First-principles data

We ran transition-state theory on r2SCAN+rVV10 (no better than guessing on published processes) on the initial uptake of tricarbonyl(trimethylenemethane)ruthenium after the inhibitor (dimethylamino)trimethylsilane (100 Pa; a layer with a one-molecule gap in each cell wherever it stays) on bare Ru(0001) versus α-cristobalite SiO2(101) with 4.9 Cl per nm² (partial pressure of the precursor: 10 Pa) (remark: this method missed its lab check on sticking probabilities; first steps on ideal surfaces, not a film's selectivity; this approach missed its lab check on selectivity; uptake on Ru(0001) may be too high) and found that its log10 of the uptake rate on Ru(0001) over that on chlorinated cristobalite (150 °C) is 20.6, its log10 of the uptake rate on Ru(0001) over that on chlorinated cristobalite (250 °C) is 17.2 and its log10 of the uptake rate on Ru(0001) over that on chlorinated cristobalite (350 °C) is 14.9.